{"compound": "BaCuScS3", "space_group": "Cmcm", "system": "(130) surface", "method": "r2SCAN", "surface energy γ [J/m²]": 0.46}
{"compound": "Ca2TiVN4", "space_group": "P4mm, no. 99", "method": "r2SCAN", "largest atomic magnetic moment [Bohr magnetons]": 0.64, "saturation magnetization [T]": 0.00, "energy change from FM to the most stable non-FM ordering [meV per magnetic atom]": -47}
{"compound": "Zn2RhO4", "space_group": "Imma, no. 74", "method": "r2SCAN", "G [GPa]": 57, "elastic modulus [GPa]": 154}
{"compound": "FeNbO2F4", "space_group": "P1, no. 1", "method": "r²SCAN+U+rVV10", "largest atomic magnetic moment [Bohr magnetons]": 4.01, "saturation magnetization [T]": 0.00, "energy change from FM to the most stable non-FM ordering [meV per magnetic atom]": -11}
{"compound": "VCuSi2", "space_group": "C2, no. 5", "method": "r2SCAN", "volumetric mass density [g/cm³]": 5.72, "energy relative to the most stable decomposition products [meV/atom]": 168, "atomization energy per atom [eV atom⁻¹]": 4.66, "density of states at the Fermi level [per eV per atom]": 0.44}
{"compound": "Fe2Ga3Al5", "space_group": "Pc", "method": "r2SCAN", "largest atomic magnetic moment [Bohr magnetons]": 1.22, "saturation magnetization [T]": 0.00, "magnitude of the spin polarisation P at the Fermi energy [%]": 0.00, "energy change from FM to the most stable non-FM ordering [meV per magnetic atom]": -18}
{"compound": "HgZn2O3", "space_group": "Cmc2_1, no. 36", "method": "r²SCAN+rVV10", "ΔHf [eV atom⁻¹]": -1.20}
{"compound": "CaLaHfB3N6", "space_group": "P-1, no. 2", "method": "r²SCAN+rVV10", "bulk modulus B [GPa]": 133}
{"compound": "zinc metasilicate (ZnSiO3)", "space_group": "Cm, no. 8", "method": "r2SCAN", "volumetric mass density [g/cm³]": 3.33, "energy relative to the most stable decomposition products [meV/atom]": 147, "atomization energy per atom [eV atom⁻¹]": 5.28, "observed": "ZnSiO3 (ilmenite, R-3): density 5.253 g/cm³ (X-ray density, powder X-ray diffraction)"}
{"compound": "Pb3TiO4", "space_group": "Pm, no. 6", "method": "r²SCAN+U+rVV10", "volumetric mass density [g/cm³]": 8.86, "energy relative to the most stable decomposition products [meV/atom]": 75, "density of states at the Fermi level [per eV per atom]": 0.10}
{"compound": "NaFe4In5Mo6O32", "space_group": "P1, no. 1", "method": "r²SCAN+U", "G [GPa]": 40, "elastic modulus [GPa]": 108}
{"compound": "Al2WO5", "space_group": "Pnnm, no. 58", "method": "r2SCAN", "calculated energy gap [eV]": 0.71}